First-principles data

Task: estimate the r2SCAN meta-GGA result for YPd2Cu3 (P6/mmm).
Answer: number of electrons in occupied 4d states per Y atom 1.9, centre of gravity of the occupied Y 4d states with respect to the Fermi energy -3.05 eV, number of electrons in occupied 4d states per Pd atom 9.4, centre of gravity of the occupied Pd 4d states with respect to the Fermi energy -3.36 eV, number of electrons in occupied 3d states per Cu atom 9.7 and centre of gravity of the occupied Cu 3d states with respect to the Fermi energy -2.93 eV

Task: estimate the r2SCAN meta-GGA result for MnMoVW (F-43m, No. 216).
Answer: dNN(V–Mn) 2.65 angstrom, dNN(V–Mo) 2.65 angstrom and dNN(W–Mo) 2.65 angstrom

Q: What does r2SCAN meta-GGA give for Pd5AuSn4 (Immm)?
A: The unscreened intraband plasma energy is 5.46 eV, the lowest unscreened intraband plasma energy over electric-field directions is 4.32 eV, the lowest plasmon energy is 9.98 eV, the −ε′/ε″ (633 nm) is 0.60, the solar-weighted absorptance of an optically thick sample is 32 % and the visible light transmission (VLT) through a 10 nm film is 30 %.

Q: What does r2SCAN meta-GGA give for Cr4V5W (P4/mmm, No. 123)?
A: The V 3d PDOS at EF (states/eV/V atom) is 0.88, the W 5d PDOS at EF (states/eV/W atom) is 0.53 and the Cr 3d PDOS at EF (states/eV/Cr atom) is 0.64.

Q: What does r2SCAN+rVV10 give for ordered Rb0.5Li0.5AgCl2 (I222, No. 23)?
A: The E_f is -1.4 eV atom⁻¹.

Q: What does r2SCAN+U give for CoCrO4 (Cmcm)?
A: The electron effective mass is 3.00 m₀.

Q: What does r2SCAN+rVV10 give for Br6NpRb (C2/m, No. 12)?
A: The spacing between the uppermost valence band and the next one of like spin is 0.23 eV.

Task: estimate the r2SCAN meta-GGA result for F6NaPa (Fm-3m, No. 225).
Answer: E_f -3.8 eV atom⁻¹

Task: estimate the r2SCAN meta-GGA result for CsCl-type RhZn.
Answer: bulk modulus K 196 GPa

Task: estimate the r2SCAN+rVV10 result for Br3I4SSc3 (P3m1, No. 156).
Answer: electron DOS effective mass 5.6 m₀, effective density of states at the conduction band edge at 300 K 3.3e+20 cm^-3, energy of the next conduction band above the lowest one 0.00 eV, mh* 1.5 m₀, hole DOS effective mass 2.9 m₀ and 300 K effective density of valence-band states NV 1.2e+20 cm^-3

Task: estimate the r2SCAN meta-GGA result for F7RaTa (P2_1/m, No. 11).
Answer: E_f -3.8 eV atom⁻¹

Q: What does r2SCAN+rVV10 give for Tl8HgO4 (C2/m)?
A: The perceptual lightness L* is 63, the redness (a*) is 1, the yellowness (b*) is 0.00 and the chroma C* is 1.

Task: estimate the HSE06 hybrid DFT result for HSe2Ta (R3m, No. 160).
Answer: calculated band gap 2.3 eV

Q: What does r2SCAN meta-GGA give for Y2FeIrAl4 (Amm2)?
A: The abs(m_spin) on Fe (SOC) is 2.29 Bohr magnetons.

Task: estimate the r2SCAN meta-GGA result for Lu5Ir2 (C2/c).
Answer: ε2^inter(3 eV) 13 and ε2^inter(5 eV) 8.2

Q: What does r2SCAN meta-GGA give for 119Sn Mössbauer spectroscopy of SnTa2Zr (Cmcm, No. 63)?
A: The Sn Mössbauer isomer shift with respect to CaSnO3 or SnO2 is 1.63 mm/s, the Sn quadrupole splitting is -0.24 mm/s, the principal EFG component Vzz at the Sn site is 2.56 ×10²¹ V/m² and the EFG asymmetry (Sn) is 0.87.

Q: What does r2SCAN+U give for CoNaO3Rb (C2/c, No. 15)?
A: The electron DOS effective mass is 4.5 m₀, the effective density of states at the conduction band edge at 300 K is 2.4e+20 cm^-3, the splitting between the lowest CB and the next like-spin CB is 0.87 eV, the mh* is 9.3 m₀, the hole DOS effective mass is 13 m₀ and the 300 K effective density of valence-band states NV is 1.1e+21 cm^-3.

Q: What does r2SCAN+rVV10 shifted to the HSE06 gap give for Br8Ge3Tl2 (C2/m, No. 12)?
A: The RI at 589 nm (along b) is 2.38, the refractive index at 589 nm for light polarized at 29° to a is 2.40 and the n(589 nm) at 46° from c is 2.53.

Task: estimate the r2SCAN meta-GGA result for Ba4O12PoRu3 (C2/m, No. 12).
Answer: mh* (∥ b) 6.7 m₀, mh* (4° from c*) 9.0 m₀ and mh* (4° from a) 43 m₀

Q: What does r2SCAN+rVV10 give for C12H10CdN2O8 (P2/c, No. 13)?
A: The number of electrons in occupied 2p states per C atom is 2.5, the normalized first moment of the occupied C 2p projected density of states about the VBM is -5.25 eV, the number of electrons in occupied 2p states per O atom is 4.8 and the normalized first moment of the occupied O 2p projected density of states about the VBM is -3.43 eV.

Task: estimate the r2SCAN meta-GGA result for PtSc2Si2 (P4/mbm, No. 127) (remark: metallic, and in good metals electrons carry most of the heat).
Answer: bulk-to-shear modulus ratio 1.57, longitudinal wave velocity 6.21 km/s, sound velocity vT (shear mode) 3.64 km/s, Debye velocity 4.04 km/s, characteristic Debye temperature Θ 470 K and minimum lattice thermal conductivity κ_min 1.1 W/(m·K)

Q: What does r2SCAN meta-GGA give for Ni15Al4Sn (P4/mmm)?
A: The average Bader charge of Ni is -0.58 e, the average Bader charge of Al is 2.03 e and the average Bader charge of Sn is 0.60 e.

Q: What does r2SCAN meta-GGA give for CuIr2Ni (C2/m, No. 12)?
A: The magnetization is 0.34 T and the spin polarization at EF is -9 %.

Task: estimate the r2SCAN+rVV10 result for C13H18N4O3S (P-1, No. 2).
Answer: V/N 9 Å³/atom

Task: estimate the r2SCAN meta-GGA result for RhS3U (Pnma, No. 62).
Answer: elastic constant C44 38.9 GPa, elastic constant C55 37.0 GPa and elastic constant C66 58.2 GPa

Q: What does HSE06 hybrid DFT give for Ba2Fe7O18 (P-1)?
A: The calculated min. direct gap is 0.96 eV.

Task: estimate the r2SCAN+U result for Br6CsK2Pu (P2_1/c, No. 14).
Answer: magnetization 0.14 T

Task: estimate the r2SCAN meta-GGA result for In5PtRh4 (P4/mmm, No. 123).
Answer: E_f -0.5 eV atom⁻¹

Q: What does r2SCAN+rVV10 shifted to the HSE06 gap give for GdS3Tl3 (P2_1/m, No. 11)?
A: The calculated absorption edge offset above Eg is 0.74 eV, the E_onset (direct absorption, α = 10/μm) is 2.69 eV, the direct contribution to the absorption coefficient at 589 nm is 0.00 per μm and the theoretical maximum power conversion efficiency of a 0.5 μm thick solar cell from direct absorption is 10.3 %.

Q: What does r2SCAN+rVV10 give for K2YbCdAs2 (P-4m2)?
A: The dNN(Cd–As) is 2.84 angstrom, the dNN(Yb–As) is 2.84 angstrom and the dNN(K–As) is 3.42 angstrom.

Task: estimate the r2SCAN meta-GGA result for Zr6MnRu5 (Immm).
Answer: ε2^inter(3 eV) 22 and ε2^inter(5 eV) 14

Task: estimate the r2SCAN+U result for HgMn3O7 (R-3).
Answer: magnetic moment on the manganese atom 2.60 Bohr magnetons